Simulation summary

Compound; Space group; Method; Result
AlTaTi; P4/nmm, No. 129; DFT-PBEsol; "elastic stiffness coefficient c33 189.5 GPa; elastic stiffness coefficient c44 79.10 GPa; isotropically averaged Drude plasma energy 4.580 eV; intraband plasma energy for polarisation parallel to the basal plane 5.426 eV; ω_p ∥ c 2.011 eV; bulk resistivity × MFP, directional mean 9.175 10⁻¹⁶ Ω m²"
LiRbSe; P4/nmm, No. 129; DFT-PBEsol; "elastic stiffness coefficient c33 35.42 GPa; elastic stiffness coefficient c44 11.39 GPa; ν_VRH 0.250; polycrystalline longitudinal elastic wave velocity v_l 3.430 km/s; v_t (polycrystal) 1.980 km/s; Debye temperature Θ_D from the average sound velocity 221.1 K"
B3N2P; I-4m2, No. 119; vdW-DF3-opt1; "elastic stiffness coefficient c33 558.6 GPa; elastic stiffness coefficient c44 288.8 GPa; ν_VRH 0.142; hardness (Vickers, empirical estimate) 37.85 GPa; polycrystalline longitudinal elastic wave velocity v_l 13.51 km/s; v_t (polycrystal) 8.725 km/s"
Ag2AuIn; P4/mmm, No. 123; DFT-PBEsol; "elastic stiffness coefficient c33 112.2 GPa; elastic stiffness coefficient c44 31.45 GPa; isotropically averaged Drude plasma energy 7.806 eV; intraband plasma energy for polarisation parallel to the basal plane 8.170 eV; ω_p ∥ c 7.022 eV; bulk resistivity × MFP, directional mean 10.22 10⁻¹⁶ Ω m²"
Y3PdZn2; P4/mmm; DFT-PBEsol; "elastic stiffness coefficient c33 109.0 GPa; elastic stiffness coefficient c44 41.93 GPa; isotropically averaged Drude plasma energy 3.608 eV; intraband plasma energy for polarisation parallel to the basal plane 3.992 eV; ω_p ∥ c 2.679 eV; bulk resistivity × MFP, directional mean 15.88 10⁻¹⁶ Ω m²"
MgTi2Zr; P4mm; DFT-PBEsol; "elastic stiffness coefficient c33 113.3 GPa; elastic stiffness coefficient c44 55.75 GPa; isotropically averaged Drude plasma energy 2.898 eV; intraband plasma energy for polarisation parallel to the basal plane 2.910 eV; ω_p ∥ c 2.873 eV; bulk resistivity × MFP, directional mean 17.93 10⁻¹⁶ Ω m²"
Cu3PtTa2; R-3m, No. 166; DFT-PBEsol; "elastic stiffness coefficient c33 351.2 GPa; elastic stiffness coefficient c44 113.7 GPa; ν_VRH 0.334; polycrystalline longitudinal elastic wave velocity v_l 4.780 km/s; v_t (polycrystal) 2.389 km/s; Debye temperature Θ_D from the average sound velocity 331.5 K"
MoNbPd; P4/nmm, No. 129; DFT-HSE06; "elastic stiffness coefficient c33 323.6 GPa; elastic stiffness coefficient c44 72.47 GPa; ν_VRH 0.345; polycrystalline longitudinal elastic wave velocity v_l 5.730 km/s; v_t (polycrystal) 2.790 km/s; Debye temperature Θ_D from the average sound velocity 370.2 K"
Ba2NSbZn; P4/mmm, No. 123; DFT-PBEsol; "elastic stiffness coefficient c33 99.19 GPa; elastic stiffness coefficient c44 25.01 GPa; ν_VRH 0.255; polycrystalline longitudinal elastic wave velocity v_l 3.717 km/s; v_t (polycrystal) 2.131 km/s; Debye temperature Θ_D from the average sound velocity 233.6 K"
Ag4Pd2Y; I4/mmm, No. 139; DFT-PBEsol; "elastic stiffness coefficient c33 210.3 GPa; elastic stiffness coefficient c44 29.95 GPa; ν_VRH 0.370; polycrystalline longitudinal elastic wave velocity v_l 4.191 km/s; v_t (polycrystal) 1.902 km/s; Debye temperature Θ_D from the average sound velocity 244.7 K"
LaTaNbIr2; I-4m2; DFT-PBEsol; "elastic stiffness coefficient c33 212.4 GPa; elastic stiffness coefficient c44 49.41 GPa; ν_VRH 0.350; polycrystalline longitudinal elastic wave velocity v_l 4.324 km/s; v_t (polycrystal) 2.078 km/s; Debye temperature Θ_D from the average sound velocity 253.0 K"
AsRuZn; P4/nmm, No. 129; HSEsol; "elastic stiffness coefficient c33 288.1 GPa; elastic stiffness coefficient c44 50.85 GPa; ν_VRH 0.293; polycrystalline longitudinal elastic wave velocity v_l 5.457 km/s; v_t (polycrystal) 2.954 km/s; Debye temperature Θ_D from the average sound velocity 394.7 K"